CoPt₄ [I4/mmm, #139] was studied in EAM (force field), where its bulk modulus equals 267 GPa.
Sr₂RuCoO₆ [C2/m, #12] was studied in SevenNet-0 (machine-learned potential), where its bulk modulus equals 109 GPa.
Within r2SCAN, Mo3S4 [R-3] (at 9 GPa) is found to have a lattice constant a of 8.957 Å, a lattice constant c of 10.60 Å, a density of 5.630 g/cm³, a mean distance to the nearest neighbour of 2.370 Å, a shortest distance from S to its first shell of neighbours of 2.362 Å and a longest distance from S to its first shell of neighbours of 2.453 Å. Experimentally, Mo3S4 (R-3) at ambient pressure has a density of 5.2 g/cm³ (X-ray density from lattice parameters). Experimentally, Mo3S4 (α, R-3) at ambient pressure has a = 9.2, c = 10.88 Å.
Within SevenNet-0 (machine-learned potential), Ca₂MgO₂I₂ [C2/m, #12] is found to have a volume of 24 Å³ per atom.
Within r2SCAN+D3(BJ), PNO₂F₆ [C2/m, #12] (at a pressure of 2 GPa) (remark: doubtful) is found to have a hole mass (harmonic mean over directions) of 7.186 m_e.
Ti5Mo4 [P-3m1] (-1.2% biaxial strain in the (10-10) plane) was studied in MS-B86bl, where its density of states within about 0.2 eV of the Fermi level equals 1.117 states/eV per atom.
Within HSE06, HfZr₂Pd₄As₄ [Pm, #6] (uniaxial ε_[001] = +2.25%, ε⊥ = 0) (remark: doubtful: the average over energy may be far from the value at the Fermi level itself, and can even change the other way) is found to have a density of states within about 0.4 eV of the Fermi level of 0.120 states/eV per atom.
Within LDA, Ca₂Au₃Ga [R3̄m, #166] is found to have a formation energy of -0.7 eV per atom.